{"formula": "α-Al2O3", "sg": "R-3c", "case": "Cl on O's site next to Ga on Al's site, charge +2, spin 1/2, about C1 symmetry, nucleus: Al with 6 O at 1.81 to 2.02 Å, 1.86 Å from the atom with the most spin", "xc": "DD-PBE0 on HSE06 geometries", "remark": "the sign means little, as η is near 1", "aluminum-27 nuclear quadrupole coupling eQV_zz/h [MHz]": -3.23}